First-principles data

- PbTi2O5 in Pmmn: WC directionally averaged hole effective mass (harmonic mean) 1.742 m_0
- trigonal Ba2SrS3 in P-3m1: r²SCAN directionally averaged hole effective mass (harmonic mean) 0.610 m_0
- orthorhombic Y3ScIn2N6 in Pmmm: GGA-PBEsol directionally averaged hole effective mass (harmonic mean) 0.325 m_0, shear modulus (VRH average) 111.0 GPa, isotropic Young's modulus in the Voigt–Reuss–Hill (VRH) scheme 275.2 GPa, frequency of the highest optical mode at Γ in the computed cell 574.3 1/cm, mixing enthalpy with respect to Pmmm YScN2 and Pmmm YInN2 23.75 meV atom⁻¹, ν_VRH 0.239
- Zn2HfSiO6 in R3: r²SCAN (remark: doubtful: two programs disagree under PBEsol) directionally averaged hole effective mass (harmonic mean) 2.914 m_0
- PdPbF6 in R-3m: r²SCAN+rVV10 (remark: doubtful) directionally averaged hole effective mass (harmonic mean) 2.308 m_0
- rhombohedral Mg3Zn3SeO5 in R32: GGA-PBEsol directionally averaged hole effective mass (harmonic mean) 0.746 m_0, frequency of the highest optical mode at Γ in the computed cell 588.5 1/cm
- Ga2Se3 in C2/m, sheet, 2 layers: PBEsol+D3(BJ) directionally averaged hole effective mass (harmonic mean) 0.365 m_0
- InGeTe3 in P-31m, sheet, 1 layer: HSE12 (remark: doubtful) directionally averaged hole effective mass (harmonic mean) 0.275 m_0